With r²SCAN, we obtain for ordered In0.2Al0.5Ga0.3Sb (space group Pm) (remark: doubtful: it includes the strain energy of another functional's geometry) an energy of mixing from InGa4Sb5 and InAl4Sb5 in the R3m structure of 2.116 meV/atom.